Simulation summary

Formula & Space group & System & Functional & Remark & Result \\
\hline
InSb$_2$Se & - & neutral missing In atom in a sheet, 36-atom supercell, referenced to the pure elements & TM & doubtful: it includes the strain energy of another functional's geometry & ΔE$_f$ 1.41 eV \\
HfSb$_2$ScTi$_2$ & I4mm & (100) surface, thickness t = 3.9 Å & r2SCAN+SOC & - & density of states within about 0.2 eV of the Fermi energy 1.557 states/eV per atom \\
HIOPb & C2/m & ultrathin sheet, number of layers: 3 & HSE06 & - & E$_{vac}$ − E$_{CBM}$ 3.37 eV \\
BaMg2Te3 & Immm & - & RS-DDH & - & computed bandgap energy 1.81 eV \\
AtPSr$_2$ & R$\bar{3}$m & - & r2SCAN & - & Voigt–Reuss–Hill shear modulus 19.16 GPa; Young's modulus (Voigt–Reuss–Hill average) 47.51 GPa; C$_{11}$ 62.69 GPa; C$_{12}$ 16.98 GPa; C$_{13}$ 17.33 GPa; C$_{33}$ 47.46 GPa \\
BaPdSSe & P2$_1$/m & - & PET-OMat-S+D3(BJ) (machine-learned potential) & - & Voigt–Reuss–Hill shear modulus 19.82 GPa; Young's modulus (Voigt–Reuss–Hill average) 51.46 GPa; largest normal-mode wavenumber at the simulation cell's Brillouin-zone center 303.9 1/cm; BaPdS$_2$–BaPdSe$_2$ mixing energy (Cmcm endmembers as reference) 2.678 meV/atom; ν (Hill average) 0.298; longitudinal acoustic velocity (polycrystalline average) 3.511 km s⁻¹ \\
GaO$_3$Sc & P6$_3$/mmc & neutral interstitial O, 30-atom simulation cell & PBEsol & - & computed maximum bandgap in the neighbourhood of the Fermi energy 2.378 eV; computed energy gap between occupied and unoccupied states 2.378 eV \\
AlCu$_4$In$_3$Se$_8$ & P1 & Hg atom occupying an In lattice site (site 1 of 3), 1 in every 6 substituted & r2SCAN+SOC & doubtful: it includes the strain energy of another functional's geometry & substitution energy E$_{sub}$ 1.19 eV \\
AsRhZr & Pnma & (010) surface, thickness t = 5.9 Å & HSE06 & doubtful: it includes the strain energy of another functional's geometry & surface energy γ 2.11 J m⁻² \\
CoI3 & C2/m & sheet, 2 layers & LDA & - & E$_{vac}$ − E$_{CBM}$ 4.91 eV \\
alpha-BeBr$_2$ & - & Se atom occupying a Br lattice site, 25% Se substitution & r2SCAN+D3(BJ) & doubtful & relative change in volume per atom -4.724 % \\
CGe$_3$Si$_2$ & I$\bar{4}$m2 & - & LDA & - & density of states within about 0.4 eV of the Fermi energy 0.053 states/eV per atom \\
Mg$_4$Pt$_5$Sn$_6$ & Cm & - & HSE06 & - & density of states within about 0.4 eV of the Fermi energy 0.339 states/eV per atom \\
Ti2NbVO8 & Immm & - & PBEsol & - & density of states within about 0.4 eV of the Fermi energy 0.363 states/eV per atom; spin polarisation near the Fermi level 71.36 %; largest local magnetic moment (spin contribution) 1.284 Bohr magnetons \\
CaFe$_3$LaO$_9$Sr & P3m1 & - & BEEF-vdW & - & E$_f$ -2.19 eV/atom \\
Al$_2$Fe$_3$Ge & P6$_3$/mmc & (10$\bar{1}$0) surface, thickness t = 8.4 Å & PBEsol & - & surface energy γ 2.20 J m⁻² \\
BaMgNa$_2$O$_8$P$_2$ & P$\bar{3}$ & N atom occupying an O lattice site (5-fold site), 1 in every 24 substituted & TM & - & total magnetization of the cell 1 Bohr magnetons; largest local magnetic moment (spin contribution) 0.521 Bohr magnetons \\
CrNi$_7$ & Fm$\bar{3}$m & neutral missing Ni atom (next to 2 Cr and 10 Ni), 32-atom simulation cell & PBEsol & - & mean outward NN displacement Δr around the defect -0.031 Å; largest displacement of a host atom 0.064 Å \\
Au4AgSn & - & (010) film, about 13 Å thick (on the ordered crystal's own axes), with In for the outermost Au & sX-LDA & - & E$_{vac}$ − E$_F$ 3.98 eV \\
Ga$_2$Ti$_3$ & C2/m & - & PBEsol & - & total magnetic moment per atom 0.15 μB per atom \\
Bi$_3$O$_{12}$Ra$_2$Sb & C2 & - & r2SCAN & - & density 7.234 g/cm^3; mean nearest-neighbour distance 2.148 Å; unit-cell parameter a 13.16 Å; unit cell dimension b 9.643 Å; unit-cell edge length c 5.558 Å; conventional-cell β 115.0 degrees \\
Ga$_8$Ru$_3$Y$_3$ & C2/m & Pt atom occupying a Ru lattice site (4-fold site), 1 in every 6 substituted & SG4 & - & density of states within about 0.4 eV of the Fermi energy 0.506 states/eV per atom \\
TiVO4 & Pca21 & - & PBEsol & - & largest local magnetic moment (spin contribution) 0.791 Bohr magnetons \\
Sc2ZrZn & P4/mmm & (110) surface, 6.8 Å film & HSE06 & - & density of states within about 0.2 eV of the Fermi energy 1.154 states/eV per atom \\